{"formula": "orthorhombic PtZrGe", "sg": "Pnma, orthorhombic", "xc": "r2SCAN meta-GGA", "volumetric mass density [g/cm^3]": 11.60, "energy above the convex hull of competing phases [meV per atom]": 58, "energy of cohesion [eV atom⁻¹]": 6.15, "DOS(EF) [per eV per atom]": 0.07}
{"formula": "tetragonal Ga3CuLu", "sg": "I4mm, tetragonal", "xc": "r2SCAN meta-GGA", "volumetric mass density [g/cm^3]": 8.71, "energy above the convex hull of competing phases [meV per atom]": -8, "energy of cohesion [eV atom⁻¹]": 3.80, "DOS(EF) [per eV per atom]": 0.16}
{"formula": "PtCu", "sg": "P4/mmm", "measured": "PtCu (rhombohedral mineral, R-3m): density = 15.63 g/cm³ (calculated from X-ray cell)", "xc": "GGA-PBE", "volumetric mass density [g/cm^3]": 15.47, "energy above the convex hull of competing phases [meV per atom]": 38, "energy of cohesion [eV atom⁻¹]": 4.65, "DOS(EF) [per eV per atom]": 0.94}
{"formula": "monoclinic Sn17CoSe35Br", "sg": "Cm, monoclinic", "xc": "r2SCAN+rVV10", "volumetric mass density [g/cm^3]": 5.80, "energy above the convex hull of competing phases [meV per atom]": 8, "energy of cohesion [eV atom⁻¹]": 3.40}
{"formula": "rhombohedral AcGaO3", "sg": "R-3c, rhombohedral", "xc": "r2SCAN meta-GGA", "volumetric mass density [g/cm^3]": 9.30, "energy of cohesion [eV atom⁻¹]": 5.94}
{"formula": "orthorhombic CrAg2O4", "measured": "density = 5.625 g/cm³ (orthorhombic)", "xc": "r2SCAN+U", "volumetric mass density [g/cm^3]": 5.74, "energy above the convex hull of competing phases [meV per atom]": -52}
{"formula": "monoclinic Al3Ac3Si3O12N2", "sg": "C2, monoclinic", "xc": "r2SCAN meta-GGA", "volumetric mass density [g/cm^3]": 6.10, "energy above the convex hull of competing phases [meV per atom]": 16, "energy of cohesion [eV atom⁻¹]": 6.59}
{"formula": "CrB-type PtTh", "xc": "r2SCAN meta-GGA", "volumetric mass density [g/cm^3]": 14.37, "energy above the convex hull of competing phases [meV per atom]": -135, "energy of cohesion [eV atom⁻¹]": 7.12, "DOS(EF) [per eV per atom]": 0.61}
{"formula": "monoclinic InSbO4", "sg": "P21/c, monoclinic", "measured": "InSbO4 (monoclinic): density = 6.89 g/cm³", "xc": "r2SCAN+rVV10", "volumetric mass density [g/cm^3]": 6.86, "energy above the convex hull of competing phases [meV per atom]": -98, "energy of cohesion [eV atom⁻¹]": 4.60}
{"formula": "ZrRhGe", "sg": "Pnma", "xc": "r2SCAN meta-GGA", "volumetric mass density [g/cm^3]": 8.84, "energy above the convex hull of competing phases [meV per atom]": -94, "energy of cohesion [eV atom⁻¹]": 6.01, "DOS(EF) [per eV per atom]": 0.62}
{"formula": "monoclinic BiI2O6Br", "sg": "C2, monoclinic", "xc": "vdW-DF3-opt2", "volumetric mass density [g/cm^3]": 5.71, "energy above the convex hull of competing phases [meV per atom]": 46}
{"formula": "delta-Al3Ni2", "measured": "density = 4.9 g/cm³", "xc": "r2SCAN meta-GGA", "volumetric mass density [g/cm^3]": 4.87, "energy above the convex hull of competing phases [meV per atom]": -25, "energy of cohesion [eV atom⁻¹]": 4.66, "DOS(EF) [per eV per atom]": 0.23}
{"formula": "rhombohedral ZrScP2", "sg": "R-3m, rhombohedral", "xc": "r2SCAN meta-GGA", "volumetric mass density [g/cm^3]": 4.43, "energy above the convex hull of competing phases [meV per atom]": 7, "energy of cohesion [eV atom⁻¹]": 5.75, "DOS(EF) [per eV per atom]": 0.38}
{"formula": "Sr2MgGe2O7", "sg": "P-421m", "xc": "r2SCAN meta-GGA", "volumetric mass density [g/cm^3]": 4.27, "energy above the convex hull of competing phases [meV per atom]": -10, "energy of cohesion [eV atom⁻¹]": 5.36}
{"formula": "hexagonal NbTa2C3", "sg": "P63/mmc, hexagonal", "xc": "r2SCAN meta-GGA", "volumetric mass density [g/cm^3]": 11.98, "energy above the convex hull of competing phases [meV per atom]": 63, "energy of cohesion [eV atom⁻¹]": 8.16, "DOS(EF) [per eV per atom]": 0.31}
{"formula": "Ac2AuSi", "sg": "Amm2", "xc": "r2SCAN meta-GGA", "volumetric mass density [g/cm^3]": 9.30, "energy above the convex hull of competing phases [meV per atom]": 39, "energy of cohesion [eV atom⁻¹]": 4.54, "DOS(EF) [per eV per atom]": 0.73}